Ru2InPb3 (space group #69) by r2SCAN+SOC (remark: doubtful: the cell and its end members may not have kept one structure) → excess enthalpy over a mechanical mixture of P4/mmm RuIn2 and P4/mmm RuPb2 17.89 meV per atom